First-principles data

When CsFeZrSe3 in P21/m, #11 is calculated with r²SCAN+rVV10, the avg. Bader charge (Cs) is 0.80 e, the avg. Bader charge (Fe) is 0.60 e, the avg. Bader charge (Zr) is 1.91 e and the avg. Bader charge (Se) is -1.10 e.
When Hf2CoRhSb2 in Pm, #6 is calculated with r²SCAN, the avg. Bader charge (Hf) is 1.63 e, the avg. Bader charge (Co) is -0.97 e, the avg. Bader charge (Rh) is -1.40 e and the avg. Bader charge (Sb) is -0.45 e.